With time-dependent LDA, we obtain for Re3BeAlSi4 in Cm a main peak of electron energy loss by TDDFT of 22.4 eV.
Calculations on cubic calcium hexafluorozirconate with r2SCAN yield an electronic permittivity of 1.90.